{"compound": "bare In0.5Ga0.5As(110)", "system": "recoil ejection of As from the surface, kick along the outward normal to the As atom, which has 2 As-Ga and 1 As-In bonds to the surface and lies 0.18 Å below the highest atom, 1.46 nm² cell at 0 K", "method": "r2SCAN molecular dynamics", "remark": "not checked against measurements", "outward kinetic energy left to the As once it has escaped (estimated after a recoil of 7.593 eV) [eV]": 0.41, "outward kinetic energy left to the As once it has escaped (estimated after a recoil of 8.011 eV) [eV]": 1.08}